Simulation summary

Calculations on Y3OsZn2 (P4/mmm) with PET-OMat-S (machine-learned potential) yield a lowest optical phonon at the zone centre (negative if imaginary) of 69.63 cm⁻¹.

With GGA-PBEsol, we obtain for LaZnCu4 (F-43m) a lowest optical phonon at the zone centre (negative if imaginary) of 97.76 cm⁻¹, an electron-phonon coupling constant λ of 0.469 and an electrons' mean free path at 300 K of 4.191 nm.

With r2SCAN+D3(BJ)-ATM, we obtain for Bi<sub>2</sub>Ca<sub>4</sub>O (I4/mmm) (+1.5% shear strain between [100] and [001]) a lowest optical phonon at the zone centre (negative if imaginary) of 62.73 cm⁻¹, a mean electronic relative permittivity of 8.704 and a long-wavelength refractive index (mean over directions) of 2.950.

Calculations on LaClBrI (R3m) with r2SCAN+D3(BJ) yield a lowest optical phonon at the zone centre (negative if imaginary) of 66.54 cm⁻¹.